Relaxed structures from a DFT study of interstitial O near the interface of amorphous HfO2 on amorphous InGa3Zn2O8

They can include metastable forms and reference structures, such as a clean host or a free molecule. Learned potentials proposed many of the starting structures, and made any amorphous part.

A periodic cell (Ga30Hf40In10O161Zn20), relaxed in r2SCAN:
261
Lattice="11 0 0 0 11 0 0 0 25.96" pbc="T T T"
Ga 0.94 4.795 0.21
O 0.681 1.274 0.357
Ga 1.872 9.282 0.572
O 4.583 5.694 0.747
O 4.359 10.953 0.679
O 0.647 7.938 0.784
O 3.538 8.417 0.903
Zn 4.819 1.861 0.995
O 10.322 5.774 0.963
In 9.761 2.42 1.08
O 7.713 9.924 1.341
Zn 7.314 0.823 1.725
O 1.89 5.458 1.701
O 7.236 5.828 1.713
Zn 7.133 7.926 1.8
In 9.807 9.805 1.836
O 1.061 10.309 1.927
Ga 1.432 1.258 2.115
Zn 5.759 4.549 2.112
Ga 4.554 9.741 2.112
O 3.194 1.988 2.173
O 6.264 2.595 2.151
Ga 0.553 6.726 2.279
O 9.101 7.756 2.326
O 0.621 3 2.363
O 9.367 0.847 2.47
Ga 8.942 5.572 2.544
In 3.512 6.744 2.457
O 8.933 3.687 2.569
Zn 2.689 3.799 2.717
O 5.276 8.053 2.869
O 5.796 0.039 2.999
O 1.744 7.834 3.149
O 4.276 4.896 3.394
O 3.37 10.134 3.475
O 10.628 5.763 3.573
Zn 4.071 0.977 3.719
Zn 7.592 2.827 3.653
Ga 1.526 9.643 3.73
Ga 0.199 4.03 3.874
O 1.193 0.739 4.047
O 10.316 9.636 3.986
O 8.199 6.046 4.287
In 10.097 0.788 4.505
In 9.082 7.945 4.49
Ga 6.768 10.65 4.492
O 1.929 4.237 4.561
Ga 5.464 7.896 4.728
O 7.126 8.886 4.702
O 8.021 1.001 4.929
O 3.479 6.908 4.89
O 10.266 2.95 5.031
O 6.611 3.567 5.091
Ga 3.472 5.062 5.167
O 3.691 1.969 5.26
Ga 7.22 5.198 5.545
O 1.623 9.326 5.587
O 5.9 6.444 5.721
O 5.868 0.254 5.978
In 1.896 1.275 6.01
Ga 2.767 8.043 6.133
Zn 5.058 2.92 6.159
O 4.579 8.72 6.346
O 10.81 0.339 6.541
O 9.736 7.919 6.458
Zn 0.026 9.328 6.69
Ga 7.436 1.152 6.772
Ga 10.431 3.418 6.802
O 4.07 4.543 6.842
Ga 4.729 10.416 7.128
O 1.042 2.67 7.314
O 7.913 5.223 7.279
O 10.509 5.17 7.281
O 3.012 0.045 7.396
Zn 5.645 7.24 7.417
O 9.058 2.338 7.548
O 6.277 2.354 7.578
Ga 9.08 6.657 7.627
O 2.001 7.495 7.71
O 8.288 10.772 7.751
Ga 9.903 0.638 8.188
O 7.373 7.693 8.231
Zn 0.886 5.939 8.258
O 5.749 10.481 8.64
In 7.661 3.638 8.673
O 0.358 9.875 8.661
Ga 4.179 4.71 8.771
O 4.503 6.7 8.874
Ga 7.399 9.471 8.853
Ga 2.171 10.391 8.911
Zn 1.745 2.698 9.03
Zn 5.385 1.623 9.214
O 3.728 2.936 9.189
O 10.159 6.942 9.205
Ga 2.812 7.454 9.453
O 5.978 4.678 9.577
O 2.326 5.534 9.573
O 3.438 9.235 9.589
O 1.91 0.829 9.98
O 9.86 1.037 10.006
Ga 10.674 8.735 10.009
O 7.13 2.095 10.075
O 8.897 9.362 10.111
In 6.268 6.692 10.197
O 8.823 4.209 10.438
O 6.354 8.875 10.486
O 1.3 7.92 10.598
O 1.066 3.223 10.744
Ga 9.498 5.923 10.682
Ga 4.819 9.974 10.708
O 4.739 0.798 10.817
Ga 8.276 0.992 11.003
Zn 0.436 0.479 11.118
O 8.092 6.912 11.197
In 3.199 2.07 11.308
Ga 1.765 4.91 11.346
Zn 7.169 3.516 11.545
O 3.419 4.113 11.734
O 10.955 5.453 11.658
Ga 7.897 8.848 11.669
O 4.996 6.785 11.86
O 0.004 9.639 11.871
In 10.208 3.214 12.022
O 7.61 10.714 12.142
O 4.463 9.529 12.448
O 8.259 2.138 12.511
Ga 4.631 5.169 12.524
Ga 1.073 8.121 12.515
O 10.841 1.305 12.734
O 2.053 6.433 12.807
O 6.105 4.152 12.915
O 2.594 1.072 13.02
Zn 5.607 8.163 13.189
O 1.054 3.737 13.355
O 7.511 8.337 13.38
O 10.525 7.484 13.482
Zn 10.286 10.516 13.455
O 9.425 4.475 13.606
Zn 3.329 10.37 13.669
Hf 0.201 5.572 13.86
Hf 7.218 0.76 14.013
O 2.022 8.752 14.077
Hf 1.264 1.965 14.252
O 5.447 1.918 14.439
O 4.242 5.313 14.378
Zn 8.878 7.596 14.494
Hf 3.145 7.059 14.699
O 8.806 10.648 14.688
Hf 5.568 3.915 14.936
O 4.926 8.004 14.989
O 0.464 0.057 15.141
O 10.526 2.476 15.315
O 1.692 5.764 15.285
O 6.061 10.616 15.311
O 8.021 2.057 15.382
Hf 9.039 3.948 15.547
O 3.227 10.653 15.604
O 2.562 2.419 15.705
O 7.117 4.903 15.65
O 10.181 5.71 15.67
Hf 9.677 0.865 16.093
Hf 4.619 1.021 16.136
O 7.989 7.723 16.212
Hf 1.488 9.589 16.249
Hf 6.216 8.849 16.445
O 2.685 7.787 16.591
O 4.875 3.302 16.71
O 10.998 8.065 16.66
Hf 0.76 6.15 17.028
O 0.403 3.939 17.187
Hf 2.223 3.131 17.532
O 8.728 4.369 17.515
O 5.543 7.183 17.505
O 10.315 10.39 17.466
O 6.081 1.127 17.607
Hf 7.118 5.769 17.632
Hf 9.27 8.51 17.752
O 7.631 9.746 17.81
O 3.583 1.569 17.948
O 9.503 1.788 17.917
O 2.408 5.17 17.965
O 5.049 9.682 17.987
O 2.185 10.018 18.008
Hf 3.73 8.123 18.421
O 1.128 1.771 18.683
Hf 5.397 2.741 18.685
O 8.37 6.898 18.716
Hf 10.182 3.601 18.792
O 6.186 4.622 18.889
O 10.859 5.776 18.877
O 1.767 7.552 19.095
Hf 6.527 10.908 19.247
Hf 10.206 0.399 19.256
Hf 2.776 0.421 19.428
O 3.582 3.907 19.528
O 10.244 8.487 19.546
O 7.037 2.042 19.793
O 4.061 6.687 19.82
Hf 1.881 5.635 19.916
O 4.761 0.894 20.062
O 8.907 4.493 20.131
O 8.484 10.746 20.124
O 3.337 9.452 20.159
O 0.793 3.928 20.292
O 0.86 10.816 20.316
Hf 9.571 6.423 20.425
O 9.919 2.073 20.476
O 4.542 3.392 20.542
Hf 1.046 8.771 20.574
O 6.248 9.68 20.966
O 2.521 1.7 21.153
Hf 7.778 3.195 21.244
Hf 4.764 5.425 21.235
O 0.484 6.769 21.299
O 8.179 7.622 21.328
Hf 0.658 2.291 21.49
O 6.707 4.879 21.789
O 2.75 5.57 21.763
Hf 8.22 9.568 21.824
Hf 4.46 8.982 21.869
O 10.354 9.426 21.978
Hf 4.322 1.885 22.122
O 5.406 7.129 22.143
O 2.377 8.396 22.2
O 9.21 5.573 22.404
O 6.33 2.111 22.494
O 4.29 10.879 22.558
O 4.299 3.913 22.929
Hf 7.36 6.588 22.928
O 8.768 2.771 22.973
O 0.541 3.438 23.116
Hf 1.692 6.727 23.108
O 0.531 0.889 23.213
O 7.375 8.605 23.523
O 8.75 10.727 23.515
Hf 10.744 10.126 23.775
Hf 9.718 4.341 23.906
O 0.373 8.153 23.98
O 4.383 8.857 24.033
O 3.258 1.632 24.062
Hf 7.195 2.125 24.404
O 3.195 6.304 24.404
O 0.394 5.742 24.535
O 5.904 5.86 24.473
Hf 3.98 10.763 24.608
O 6.136 0.239 24.671
Hf 1.335 2.139 24.657
O 8.607 6.379 24.685
Hf 4.22 4.411 24.803
O 1.981 10.212 24.966
O 8.128 3.814 25.139
Hf 7.567 9.906 25.164
O 5.503 2.93 25.397
Hf 10.249 7.304 25.413
Hf 4.738 7.373 25.357
O 10.757 3.443 25.528
O 2.403 3.766 25.489
O 9.669 9.357 25.551
Zn 7.284 5.388 25.829
O 8.269 1.187 25.895
O 6.398 8.3 25.954

A periodic cell (Ga30Hf40In10O161Zn20, charge +1, net moment 1 μB), relaxed in r2SCAN:
261
Lattice="11 0 0 0 11 0 0 0 25.96" pbc="T T T"
O 6.313 8.339 0.012
Ga 0.844 4.829 0.23
O 0.622 1.315 0.378
Ga 1.819 9.319 0.562
O 4.519 5.713 0.715
O 4.282 10.974 0.671
O 0.59 7.973 0.794
O 3.47 8.435 0.914
Zn 4.765 1.877 1.004
O 10.254 5.802 0.98
In 9.724 2.42 1.104
O 7.663 9.953 1.345
Zn 7.264 0.847 1.729
O 1.831 5.485 1.706
O 7.183 5.847 1.713
Zn 7.082 7.949 1.811
In 9.767 9.822 1.85
O 1.023 10.334 1.931
Ga 1.398 1.273 2.131
O 6.219 2.599 2.15
Zn 5.732 4.554 2.119
Ga 4.505 9.754 2.104
O 3.152 2.01 2.183
Ga 0.509 6.758 2.292
O 9.057 7.784 2.315
O 0.587 3.019 2.383
O 9.329 0.851 2.486
Ga 8.897 5.573 2.535
In 3.467 6.753 2.468
O 8.882 3.694 2.566
Zn 2.643 3.822 2.715
O 5.234 8.058 2.868
O 5.76 0.042 3.002
O 1.707 7.843 3.172
O 4.249 4.897 3.379
O 3.334 10.146 3.473
O 10.587 5.78 3.579
Zn 4.047 0.987 3.711
Zn 7.562 2.818 3.65
Ga 1.496 9.648 3.739
Ga 0.185 4.055 3.896
O 10.314 9.631 3.995
O 1.176 0.736 4.06
O 8.161 6.055 4.27
In 10.093 0.789 4.518
In 9.081 7.934 4.489
Ga 6.754 10.63 4.474
O 1.916 4.262 4.573
Ga 5.461 7.861 4.722
O 7.117 8.865 4.682
O 8.022 0.968 4.937
O 3.479 6.893 4.886
O 10.257 2.951 5.037
O 6.59 3.557 5.086
Ga 3.481 5.045 5.177
O 3.687 1.938 5.279
Ga 7.222 5.179 5.539
O 1.644 9.328 5.609
O 5.898 6.416 5.732
O 5.888 0.212 5.99
In 1.92 1.178 6.029
Ga 2.781 8.027 6.14
Zn 5.067 2.877 6.168
O 4.601 8.675 6.356
O 9.759 7.887 6.454
O 10.831 0.298 6.554
Zn 0.042 9.294 6.71
Ga 7.463 1.081 6.776
Ga 10.488 3.382 6.806
O 4.086 4.505 6.852
Ga 4.775 10.355 7.14
O 1.083 2.607 7.318
O 10.57 5.132 7.291
O 7.966 5.187 7.253
Zn 5.687 7.22 7.428
O 3.069 10.991 7.426
O 9.114 2.301 7.55
O 6.324 2.313 7.562
Ga 9.153 6.6 7.617
O 2.075 7.441 7.734
O 8.338 10.735 7.789
Ga 9.95 0.628 8.194
Zn 0.965 5.883 8.262
O 7.427 7.63 8.262
In 7.725 3.596 8.632
O 5.811 10.395 8.642
O 0.449 9.806 8.677
Ga 4.237 4.649 8.779
O 4.578 6.631 8.898
Ga 7.484 9.407 8.885
Ga 2.248 10.316 8.938
Zn 1.819 2.615 9.021
Zn 5.485 1.511 9.179
O 3.808 2.856 9.183
O 10.239 6.898 9.2
Ga 2.889 7.38 9.479
O 6.056 4.605 9.601
O 2.393 5.455 9.591
O 3.513 9.165 9.636
O 2.015 0.769 10
O 9.956 0.989 10.018
O 7.233 2.006 10.02
Ga 10.773 8.68 10.029
O 8.996 9.292 10.148
In 6.357 6.641 10.201
O 8.905 4.167 10.407
O 6.469 8.836 10.526
O 1.382 7.833 10.636
O 1.078 3.14 10.713
Ga 9.586 5.879 10.659
Ga 4.91 9.89 10.734
O 4.904 0.72 10.83
Ga 8.359 0.917 10.982
Zn 0.531 0.451 11.139
O 8.177 6.841 11.221
In 3.361 1.987 11.258
Zn 7.17 3.459 11.425
Ga 1.815 4.768 11.354
O 3.506 4.036 11.697
O 0.027 5.394 11.675
Ga 8.005 8.761 11.721
O 5.055 6.77 11.846
O 0.151 9.617 11.889
In 10.24 3.172 11.973
O 7.809 10.648 12.195
O 8.296 2.123 12.457
Ga 4.678 5.143 12.477
Ga 1.188 8.075 12.544
O 4.595 9.458 12.484
O 10.877 1.281 12.762
O 6.225 4.21 12.818
O 2.715 0.952 12.943
O 2.161 6.386 12.904
Zn 5.701 8.07 13.241
O 1.239 3.723 13.293
O 7.616 8.223 13.439
O 10.62 7.45 13.453
Zn 10.336 10.403 13.451
O 9.681 4.282 13.732
Zn 3.484 10.297 13.702
Hf 0.291 5.56 13.849
Hf 7.41 0.816 13.981
Hf 1.397 1.923 14.091
O 2.148 8.669 14.156
O 4.368 5.27 14.339
O 5.661 1.973 14.361
Zn 8.892 7.351 14.591
O 8.906 10.627 14.73
Hf 5.84 3.967 14.849
Hf 3.22 6.92 14.791
O 4.958 8.01 15.065
O 0.565 10.941 15.081
O 8.322 2.091 15.313
O 6.154 10.69 15.265
O 1.695 5.659 15.392
O 2.775 2.38 15.53
O 10.969 2.383 15.543
O 7.419 4.913 15.534
O 10.104 5.914 15.618
O 3.36 10.66 15.614
Hf 9.343 3.909 15.724
Hf 4.628 1.226 16.031
Hf 9.847 0.815 16.102
Hf 1.599 9.548 16.152
O 7.814 7.73 16.278
Hf 6.207 9.067 16.401
O 5.162 3.287 16.605
O 2.647 7.702 16.665
O 10.973 8.13 16.67
O 5.049 6.056 16.78
O 0.063 4.136 17.097
Hf 0.7 6.244 17.071
Hf 1.859 3.071 17.206
Hf 7.189 5.676 17.547
O 10.279 10.397 17.503
O 5.847 1.031 17.625
O 8.623 4.316 17.609
O 5.303 7.081 17.605
Hf 9.195 8.535 17.747
O 7.625 9.846 17.803
O 9.436 1.821 17.881
O 2.265 10.061 17.939
O 3.437 1.933 17.983
O 2.237 4.895 18.071
O 5.107 9.466 18.101
O 0.961 1.809 18.504
Hf 3.506 8.209 18.546
Hf 5.308 2.813 18.698
O 8.298 6.904 18.693
O 6.126 4.673 18.84
Hf 10.098 3.622 18.901
O 10.76 5.794 18.911
O 1.568 7.59 19.076
Hf 10.04 0.421 19.252
Hf 6.415 10.922 19.283
Hf 2.651 0.554 19.354
O 10.1 8.528 19.566
O 3.797 6.544 19.749
O 6.926 2.062 19.761
Hf 1.723 5.671 19.946
O 4.62 0.919 20.02
O 8.816 4.51 20.184
O 3.196 9.501 20.184
O 8.352 10.799 20.169
O 0.755 10.856 20.207
O 0.707 3.916 20.327
O 4.376 3.494 20.42
O 9.84 2.09 20.471
Hf 9.445 6.475 20.452
Hf 0.896 8.835 20.626
O 6.142 9.751 21.01
O 2.366 1.719 21.113
Hf 7.618 3.229 21.265
Hf 4.625 5.359 21.281
O 0.353 6.814 21.315
O 8.063 7.685 21.325
Hf 0.528 2.3 21.563
O 6.598 4.922 21.8
O 2.582 5.563 21.782
Hf 4.35 9.063 21.919
Hf 8.111 9.618 21.857
Hf 4.229 2.026 21.987
O 10.289 9.494 21.979
O 5.276 7.191 22.074
O 2.26 8.43 22.207
O 9.086 5.644 22.421
O 6.229 2.144 22.498
O 4.194 10.987 22.539
O 8.679 2.819 22.947
O 4.216 3.987 22.916
Hf 7.228 6.647 22.928
O 0.444 3.488 23.143
Hf 1.587 6.756 23.132
O 0.436 0.93 23.236
O 7.25 8.658 23.53
O 8.676 10.751 23.537
Hf 10.673 10.156 23.812
Hf 9.611 4.397 23.913
O 3.152 1.73 24.042
O 0.269 8.186 23.991
O 4.287 8.94 24.041
Hf 7.104 2.167 24.411
O 5.803 5.925 24.445
O 3.103 6.356 24.404
O 0.289 5.78 24.549
Hf 3.902 10.88 24.58
O 6.06 0.285 24.68
Hf 1.252 2.194 24.676
O 8.507 6.457 24.698
Hf 4.129 4.458 24.832
O 1.9 10.261 24.957
O 8.004 3.884 25.097
Hf 7.485 9.946 25.186
O 5.409 2.969 25.399
Hf 10.158 7.342 25.445
Hf 4.646 7.439 25.353
O 10.651 3.484 25.54
O 2.311 3.824 25.499
O 9.599 9.4 25.566
Zn 7.179 5.458 25.819
O 8.197 1.241 25.895

A periodic cell (Ga30Hf40In10O161Zn20, charge +2), relaxed in HSE06:
261
Lattice="11 0 0 0 11 0 0 0 25.96" pbc="T T T"
O 6.326 8.34 0.008
Ga 0.84 4.807 0.243
O 0.64 1.307 0.389
O 4.424 5.808 0.627
Ga 1.819 9.321 0.568
O 4.307 10.985 0.673
O 0.551 8.006 0.834
O 3.478 8.458 0.874
O 10.273 5.801 0.976
Zn 4.827 1.875 1.072
In 9.752 2.395 1.113
O 7.719 9.936 1.322
Zn 7.311 0.8 1.742
O 1.84 5.465 1.697
O 7.143 5.749 1.799
Zn 7.068 7.91 1.808
In 9.786 9.784 1.848
O 1.036 10.331 1.948
Ga 1.424 1.257 2.14
Ga 4.505 9.736 2.085
O 3.175 1.996 2.199
O 6.332 2.477 2.241
Ga 0.555 6.743 2.297
O 9.015 7.748 2.318
O 0.614 2.995 2.384
In 3.514 6.719 2.398
O 9.36 0.837 2.511
Ga 8.922 5.592 2.539
O 8.967 3.699 2.583
Zn 2.631 3.8 2.725
Zn 5.977 4.375 2.68
O 5.225 8.034 2.857
O 5.767 10.97 3
O 1.783 7.824 3.127
O 4.227 4.889 3.38
O 3.35 10.131 3.465
O 10.621 5.778 3.566
Zn 4.069 0.955 3.708
Ga 1.542 9.614 3.727
Zn 7.815 2.675 3.752
Ga 0.15 4.032 3.872
O 10.304 9.597 3.972
O 1.199 0.725 4.08
O 8.229 6.047 4.297
In 10.132 0.721 4.535
In 9.058 7.941 4.495
Ga 6.749 10.611 4.478
O 1.885 4.226 4.581
Ga 5.429 7.86 4.713
O 7.102 8.852 4.68
O 6.546 3.682 4.832
O 8.039 0.951 4.948
O 3.481 6.88 4.906
O 10.22 2.93 5.024
Ga 3.427 5.046 5.168
O 3.729 1.932 5.265
Ga 7.236 5.207 5.532
O 1.622 9.277 5.581
O 5.919 6.438 5.72
O 5.901 0.198 5.993
In 1.949 1.234 6.011
Zn 5.117 2.925 6.083
Ga 2.773 8.012 6.141
O 4.583 8.681 6.346
O 9.738 7.887 6.455
O 10.828 0.289 6.557
Zn 0.045 9.281 6.709
Ga 7.457 1.048 6.794
Ga 10.477 3.371 6.792
O 4.103 4.508 6.816
Ga 4.754 10.357 7.126
O 7.96 5.166 7.235
O 1.08 2.611 7.3
O 10.546 5.116 7.292
O 3.047 -0.001 7.397
Zn 5.67 7.225 7.417
O 6.353 2.354 7.49
O 9.117 2.295 7.559
Ga 9.141 6.592 7.607
O 2.049 7.44 7.726
O 8.332 10.722 7.789
Ga 9.94 0.616 8.19
Zn 0.932 5.895 8.255
O 7.409 7.617 8.256
In 7.736 3.6 8.633
O 5.801 10.408 8.619
Ga 4.244 4.663 8.74
O 0.431 9.816 8.677
O 4.552 6.63 8.884
Ga 7.467 9.393 8.868
Ga 2.226 10.339 8.917
Zn 1.799 2.625 9.016
Zn 5.464 1.571 9.14
O 3.791 2.889 9.173
O 10.21 6.893 9.2
Ga 2.863 7.388 9.462
O 6.056 4.623 9.561
O 2.361 5.468 9.582
O 3.486 9.175 9.587
O 1.995 0.783 9.993
O 9.918 0.975 10.011
O 7.204 2.034 10.002
Ga 10.75 8.686 10.015
O 8.974 9.289 10.133
In 6.334 6.641 10.191
O 8.881 4.178 10.419
O 6.441 8.838 10.495
O 1.357 7.849 10.625
O 1.024 3.151 10.698
Ga 9.559 5.888 10.666
Ga 4.889 9.917 10.667
O 4.872 0.743 10.772
Ga 8.324 0.949 10.972
Zn 0.496 0.469 11.123
In 3.351 1.998 11.241
O 8.147 6.853 11.209
Ga 1.778 4.768 11.309
Zn 7.164 3.488 11.432
O 3.453 4.037 11.711
O 0.001 5.396 11.684
Ga 7.972 8.792 11.685
O 5.035 6.738 11.826
O 0.116 9.624 11.883
In 10.22 3.187 12.002
O 7.756 10.683 12.175
O 8.292 2.142 12.447
O 4.545 9.472 12.403
Ga 4.638 5.132 12.489
Ga 1.151 8.086 12.524
O 10.883 1.302 12.774
O 6.166 4.181 12.826
O 2.729 0.991 12.938
O 2.133 6.407 12.896
Zn 5.673 8.099 13.155
O 1.213 3.725 13.302
O 7.588 8.273 13.4
Zn 10.34 10.444 13.448
O 10.606 7.439 13.453
Zn 3.49 10.312 13.665
O 9.663 4.29 13.766
Hf 0.291 5.547 13.853
Hf 7.381 0.814 13.985
Hf 1.41 1.931 14.09
O 2.104 8.705 14.122
O 5.648 1.998 14.391
O 4.354 5.291 14.372
Zn 8.905 7.409 14.491
Hf 3.204 6.965 14.717
O 8.899 10.671 14.723
Hf 5.806 3.981 14.865
O 4.916 8.043 14.944
O 0.545 10.961 15.1
O 8.326 2.13 15.305
O 6.113 10.719 15.255
O 1.697 5.676 15.386
O 7.353 5.042 15.494
O 0.024 2.413 15.603
O 2.774 2.376 15.551
O 10.124 5.909 15.639
O 3.337 10.68 15.585
Hf 9.279 3.96 15.758
Hf 4.651 1.201 16.037
Hf 9.839 0.86 16.091
Hf 1.625 9.557 16.116
O 7.922 7.741 16.231
Hf 6.187 9 16.394
O 2.7 7.721 16.602
O 5.185 3.337 16.655
O 0.03 8.127 16.711
Hf 0.695 6.208 17.05
Hf 1.754 2.983 17.191
O 10.974 4.127 17.163
Hf 7.172 6.033 17.361
O 5.496 7.305 17.416
O 10.217 10.43 17.497
O 5.913 1.12 17.625
O 8.457 4.411 17.606
Hf 9.253 8.577 17.757
O 7.581 9.784 17.795
O 9.432 1.862 17.883
O 2.268 9.986 17.939
O 3.425 1.916 17.985
O 5.038 9.721 17.996
O 2.195 4.806 18.072
Hf 3.719 8.218 18.346
O 0.974 1.637 18.47
O 5.773 4.941 18.602
Hf 5.232 2.762 18.71
O 8.337 6.955 18.673
Hf 9.908 3.666 18.904
O 10.753 5.81 18.929
Hf 10.134 0.457 19.244
O 1.883 7.432 19.152
Hf 6.464 10.938 19.232
Hf 2.683 0.489 19.347
O 10.227 8.485 19.528
O 5.549 5.902 19.599
O 4.21 6.398 19.576
O 6.926 2.151 19.749
Hf 1.632 5.512 19.93
O 4.644 0.97 20
O 3.306 9.441 20.134
O 8.413 10.776 20.103
O 8.703 4.573 20.215
O 0.821 10.812 20.237
O 0.591 3.848 20.289
O 9.805 2.084 20.483
O 4.513 3.559 20.492
Hf 9.459 6.51 20.471
Hf 1.032 8.768 20.556
O 6.181 9.78 20.97
O 2.381 1.766 21.072
Hf 7.616 3.196 21.345
O 0.388 6.794 21.29
O 8.067 7.686 21.319
Hf 0.519 2.255 21.582
Hf 4.648 5.29 21.599
O 2.604 5.594 21.682
Hf 8.157 9.628 21.83
Hf 4.406 9.084 21.895
Hf 4.23 2.001 22.014
O 6.649 4.874 21.98
O 10.31 9.452 21.96
O 5.289 7.198 22.087
O 2.297 8.421 22.18
O 6.236 2.133 22.532
O 9.151 5.684 22.453
O 4.218 10.997 22.527
O 8.704 2.804 22.993
O 4.184 3.922 23.028
Hf 7.293 6.656 22.978
O 0.464 3.468 23.134
Hf 1.591 6.761 23.109
O 0.446 0.913 23.233
O 7.287 8.664 23.517
O 8.708 10.735 23.511
Hf 10.695 10.123 23.78
Hf 9.622 4.394 23.944
O 3.146 1.694 24.033
O 0.319 8.165 23.998
O 4.297 8.967 24.009
O 3.152 6.338 24.289
Hf 7.106 2.173 24.461
O 5.829 5.928 24.453
O 0.319 5.766 24.556
Hf 3.92 10.876 24.598
O 6.087 0.285 24.692
Hf 1.263 2.172 24.684
O 8.516 6.43 24.746
Hf 4.127 4.476 24.969
O 1.914 10.261 24.965
O 8.018 3.884 25.122
Hf 7.52 9.943 25.174
Hf 4.664 7.461 25.304
Hf 10.183 7.324 25.446
O 5.421 2.979 25.464
O 10.663 3.464 25.542
O 2.311 3.796 25.528
O 9.62 9.376 25.529
O 8.236 1.239 25.892
Zn 7.138 5.407 25.892
